Simulation summary

PBEsol predicts that YNiSi (I41md) has a magnetic moment of 0.0 μB/atom. r2SCAN+rVV10 predicts that half-Heusler ZnLiN has a magnetic moment of 0.0 μB/atom. r2SCAN+U predicts that MnRaO3 (P63/mmc, No. 194) has a magnetic moment of 0.0 μB/atom. HSE06 gives tri-α-PbO2-type Ta2ZnO6 a magnetic moment of 0.0 μB/atom. r2SCAN predicts that Y6O6(CN2)2Se (P-3m1) has a magnetic moment of 0.0 μB/atom. r2SCAN+rVV10 predicts that HgSe (C2/c, No. 15) has a magnetic moment of 0.0 μB/atom. r2SCAN predicts that NiY2Si3 (Pmmn, No. 59) has a magnetic moment of 0.0 μB/atom. r2SCAN predicts that CdSiP2 (Pca21, No. 29) has a magnetic moment of 0.0 μB/atom. r2SCAN+rVV10 predicts that AlCd (P4/nmm, No. 129) has a magnetic moment of 0.0 μB/atom. r2SCAN predicts that Sc2SbS (Pnma, No. 62) has a magnetic moment of 0.0 μB/atom. r2SCANh gives Al7GaLa7TlO24 (R3, No. 146) a magnetic moment of 0.0 μB/atom. r2SCAN predicts that Nb3B2 (P4/mbm, No. 127) has a magnetic moment of 0.0 μB/atom. r2SCAN predicts that Ti3RbN4 (R-3m, No. 166) has a magnetic moment of 0.0 μB/atom. r2SCAN predicts that PtBiTe (P3m1, No. 156) has a magnetic moment of 0.0 μB/atom. r2SCAN+rVV10 gives TiSi31C32 (P-43m, No. 215) a magnetic moment of 0.0 μB/atom. r2SCAN gives Be3Cd4Si3O12Te (P-43n, No. 218) a magnetic moment of 0.0 μB/atom. r2SCAN+rVV10 predicts that Cd3SF4 (R-3m, No. 166) has a magnetic moment of 0.0 μB/atom. HSE06 gives Ta9Y7O33 (Cm, No. 8) a magnetic moment of 0.0 μB/atom. r2SCAN gives La2AlP3 (Pnma) a magnetic moment of 0.0 μB/atom. r2SCAN+U predicts that Na9Ni5Sn5O19 (P1) has a magnetic moment of 0.0 μB/atom. PBEsol gives VTiGeSi3 (C2, No. 5) a magnetic moment of 0.0 μB/atom. r2SCAN+U predicts that beta-NiC2O4 has a magnetic moment of 0.0 μB/atom. r2SCAN+rVV10 gives CrHg3O6 (R3m, No. 160) a magnetic moment of 0.0 μB/atom. r2SCAN predicts that Nb2CBi2 (P-3m1) has a magnetic moment of 0.0 μB/atom.